Calculated properties

wurtzite AlN (space group P6₃mc, #186), nearest-neighbor C(N)–Hf(Al) pair, charge +1, spin 1/2, about C3v symmetry, nucleus: N with 4 Al at 1.89 to 1.90 Å, 2.94 Å from the atom with the most spin, mean of 3 alike
functional: r2SCAN on HSE06 geometries
¹⁴N quadrupole coupling constant e²qQ/h: 0.23 MHz
Voronoi atomic spin population ρ: 0.059 electrons

α-GaN, nearest-neighbor Al(Ga)–Li(Ga) pair, charge 0, spin 1, about C1 symmetry, nucleus: N with 3 Ga at 1.95 Å and 1 Li at 2.32 Å, with the most spin, mean of 2 alike
functional: r2SCAN on HSE06 geometries
¹⁴N quadrupole coupling constant e²qQ/h: 3.29 MHz
Voronoi atomic spin population ρ: 0.660 electrons